Crystal, Symmetry, Method, "Minimum principal-axis plasma energy ħω_p,min [eV]", "E_p,mid/E_p,max of the three principal plasma energies", Flat-surface solar absorptance [%], Luminous transmittance in daylight (10 nm film) [%], Plasmonic figure of merit −ε′/ε″ at 633 nm, Optical reflectance for 633 nm light [%]
Th₃Ba₂N₄, #164, r²SCAN, 2.51, 1, 48, 77, 0.39, 42